rhombohedral Mg2CdZn2O5 (space group #166), uniaxial strain ∥ [1-100]: +0.75% by PBEsol => strain energy 0.328 meV per atom, tension-positive uniaxial stress 1.528 GPa
AuAlO2 (space group Pna21) by r²SCAN => hole effective mass (harmonic mean over directions) 1.890 m₀
tetragonal ordered Sn0.1Ge0.3Si0.6 (space group #119) by GFN1-xTB (tight binding) => min. optical phonon freq. at Γ (imag. as negative) 43.10 cm^-1
Ta5Mo3 (space group P4/mmm) by EAM (force field) (remark: without LO-TO splitting) => highest Γ-point phonon frequency 206 cm^-1
monoclinic Ra4Sr2Se3S3 (space group #5) by r²SCAN (remark: doubtful) => hole effective mass (harmonic mean over directions) 0.589 m₀
orthorhombic Li3RhO4 (space group #65) by PBEsol (remark: not the ground state) => net spin moment 0.24 Bohr magnetons per atom
orthorhombic ordered Nb0.5Ta1.5Ru (space group #38) by SevenNet-l3i5 (machine-learned potential) => Voigt–Reuss–Hill shear modulus 31.00 GPa, modulus of elasticity (Hill average) 88.75 GPa, max. Γ phonon freq. (computed cell) 178.2 cm^-1, isotropic Poisson ratio (VRH) 0.431, polycrystalline longitudinal sound velocity 4.325 km/s, v_t (polycrystal) 1.504 km/s
hexagonal BaAs (space group #187), with the lattice vectors of BaSb by SG4 (remark: without LO-TO splitting) => highest Γ-point phonon frequency 178 cm^-1
trigonal HfRe3S6Te2 (space group #156) by r²SCAN+D3(BJ) => volumetric mass density 7.987 g cm⁻³, mean nearest-neighbor separation 2.476 Å, cell parameter a 3.395 Å, ⟨d⟩ from the Re site to its 6 NNs 2.497 Å
tetragonal BaBiO2Br (space group #107) by HSE06 => calculated direct band gap 3.595 eV
orthorhombic RbKPdBr4 (space group #47), +3.38% shear deformation between [001] and [100] by r²SCAN => mean nearest-neighbor separation 2.737 Å, shortest Rb–neighbor distance in the first coordination shell 3.476 Å, d_max from Rb to its first coordination shell 3.548 Å
rock-salt ZnO, uniaxial strain ∥ [111]: -0.5% by r²SCAN => min. optical phonon freq. at Γ (imag. as negative) 241.7 cm^-1, average high-frequency dielectric constant 4.761, static refractive index n(0) averaged over directions 2.182, birefringence (n_e − n_o) -0.005 [experiment: unstrained ZnO (wurtzite, P63mc): electronic permittivity 3.72 (low temperature); unstrained ZnO (zincite, P63mc): refractive index 2, size of the birefringence 0.016 (at 589 nm, natural crystal, 99.63% ZnO)]
trigonal Zn6S3Se2Te (space group #156), under biaxial strain of -0.75% in the (0001) plane by r²SCAN => calculated E_g 0.76 eV
BaGeAs2O8 (space group C2/m), -3% biaxial strain in the (001) plane by r²SCAN (remark: without LO-TO splitting) => highest Γ-point phonon frequency 957 cm^-1
trigonal Fe9AlZn2 (space group #164) by PBEsol+SOC (remark: doubtful: it includes the strain energy of another functional's geometry) => excess enthalpy over a mechanical mixture of Pm-3m Fe3Zn and Pm-3m Fe3Al -0.501 meV per atom
hexagonal PdCu3 (space group #194) by mBEEF => formation energy from the elements -0.10 eV/atom